[PBEsol] Al3N2As (I-4m2) (remark: doubtful): electron-phonon resistivity at 300 K = 131.6 μΩ·cm
[PBEsol] Ti2TaSi2 (P4/mbm): electron-phonon resistivity at 300 K = 15.7 μΩ·cm
[r2SCAN] Ga2NAs (P3m1), (0001) plane strained biaxially by +1%, remaining dimensions unchanged: electron-phonon resistivity at 300 K = 50.1 μΩ·cm
[PBEsol] Ti3Nb2Au (P4/mmm) (remark: doubtful): electron-phonon resistivity at 300 K = 68.4 μΩ·cm
[r2SCAN] TiAuIn2 (P4/mmm): electron-phonon resistivity at 300 K = 23.5 μΩ·cm
[r2SCAN] Pt2CdCu (P4mm) (remark: doubtful): electron-phonon resistivity at 300 K = 6.5 μΩ·cm
[PBEsol] TaW2VP4 (C2): electron-phonon resistivity at 300 K = 16.6 μΩ·cm
[r2SCAN] TaV2N (C2/m): electron-phonon resistivity at 300 K = 23.9 μΩ·cm